r2SCAN+rVV10 predicts that Cu₂Hg₂Cd₂In₂SnS₉ [P1, triclinic] has a formation energy of -0.53 eV/atom.
r²SCAN predicts that BaCaMgWN₄ [P2₁/m, monoclinic] has a volume of 15.5 Å³/atom.